With MACE-MPA-0+D3(BJ) (machine-learned potential), we obtain for InGa3AsBi3 [Amm2] (+1% biaxial strain in the (001) plane, other dimensions held) a ΔE vs. the undeformed cell of 1.966 meV/atom and an average in-plane normal stress (+ tensile, − compressive) of 0.995 GPa.